Within r2SCAN+rVV10, C<sub>14</sub>H<sub>20</sub>ClIrN<sub>2</sub>S in No. 2 is found to have a number of electrons in occupied 2p states per N atom of 3.5, a band center ε_2p − E<sub>VBM</sub> of occupied N states of -6.10 eV, a number of electrons in occupied 1s states per H atom of 0.7, a band center ε_1s − E<sub>VBM</sub> of occupied H states of -5.89 eV, a number of electrons in occupied 5d states per Ir atom of 7.6 and a band center ε_5d − E<sub>VBM</sub> of occupied Ir states of -1.58 eV.
Within r2SCAN, Sc<sub>3</sub>HfZr<sub>4</sub> in No. 31 is found to have a number of electrons in occupied 3d states per Sc atom of 1.8, an E<sub>F</sub>-referenced center of mass of the occupied Sc 3d partial DOS of -1.02 eV, a number of electrons in occupied 5d states per Hf atom of 3.1, an E<sub>F</sub>-referenced center of mass of the occupied Hf 5d partial DOS of -1.17 eV, a number of electrons in occupied 4d states per Zr atom of 3.2 and an E<sub>F</sub>-referenced center of mass of the occupied Zr 4d partial DOS of -1.25 eV.
Sr<sub>8</sub>Pd<sub>2</sub>Pt in No. 12 was studied in r2SCAN, where its formation energy equals -0.44 eV per atom.
Within r2SCAN, ZrAsTe in Immm is found to have a rigidity modulus of 45.2 GPa, an elastic modulus (E) of 111 GPa, a Poisson coefficient of 0.23, a mass density of 6.74 g cm⁻³, a bulk modulus B of 67.2 GPa and a Ranganathan–Ostoja-Starzewski anisotropy index of 0.78.
Within HSE06, CsLi<sub>2</sub>SbS<sub>4</sub> in No. 121 is found to have a calculated minimum direct band gap of 3.37 eV, a calculated band gap with SOC of 3.22 eV and a calculated direct band gap with SOC of 3.36 eV.
Within r2SCAN, LaVSn in No. 129 is found to have an average volume per atom of 27.4 Å³ per atom.
Within r2SCAN, Sc<sub>6</sub>TiS<sub>8</sub> in No. 225 is found to have a minimum Ti–S interatomic distance of 2.56 Å and a minimum Sc–S interatomic distance of 2.59 Å.
Within r2SCAN, Ca<sub>2</sub>Ni<sub>4</sub>ZnAs<sub>3</sub> in No. 115 is found to have an interband ε<sub>2</sub> at 3 eV of 5.7 and an interband ε<sub>2</sub> at 5 eV of 6.7.